Task: estimate the MACE-MPA-0 (machine-learned potential) result for calcium technetium oxide (Ca$_{2}$TcO$_{4}$) [I4/mmm, No. 139].
Answer: formation energy per atom -2.41 eV atom⁻¹

Q: What does r²SCAN give for yttrium carbide (Y$_{4}$C$_{3}$) [I-43d, No. 220]?
A: The formation energy per atom is -0.47 eV atom⁻¹.

In the lab, CuAl (C2/m) shows a formation enthalpy of -9.5 kcal/mol (298 K).
Task: estimate the LDA result for CuAl [R-3m] (remark: doubtful: it includes the strain energy of another functional's geometry).
Answer: formation energy per atom -0.11 eV atom⁻¹

Task: estimate the vdW-DF2 result for intermetallic RuAl$_{2}$ [Cmcm, No. 63].
Answer: formation energy per atom -0.62 eV atom⁻¹

Task: estimate the rev-vdW-DF2 result for molybdenum phosphide (Mo$_{3}$P$_{2}$) [P4/mbm, No. 127] (remark: doubtful: it includes the strain energy of another functional's geometry).
Answer: formation energy per atom -0.29 eV atom⁻¹

Q: What does vdW-DF-C09 give for Ti5S4Se6 [C2/m] (C2/m order with 53% unlike pairs) (remark: doubtful: it includes the strain energy of another functional's geometry)?
A: The formation energy per atom is -1.42 eV atom⁻¹.

Task: estimate the PBEsol result for intermetallic Ir$_{2}$Cu$_{5}$ [R-3m, No. 166].
Answer: formation energy per atom 0.06 eV atom⁻¹

Task: estimate the r2SCAN+rVV10 result for C$_{22}$H$_{24}$O$_{4}$ [P-1, No. 2] (remark: doubtful: the cell isn't fully relaxed).
Answer: formation energy per atom -0.18 eV atom⁻¹